DFT results

When the point defect v_Sn (q = 0) in a sheet of BiSnSbS₄ (28-atom host supercell) is calculated with DFT (PBEsol), the calculated largest spacing between adjacent energy levels near the Fermi level is 0.302 eV and the calculated occupied-unoccupied gap is 0.000 eV. When the point defect Li_Be in BeGeP₂ in I4̄2d, No. 122 (on 1 of 8 sublattice sites) is calculated with revPBE, the calculated largest spacing between adjacent energy levels near the Fermi level is 0.823 eV and the calculated occupied-unoccupied gap is 0.000 eV.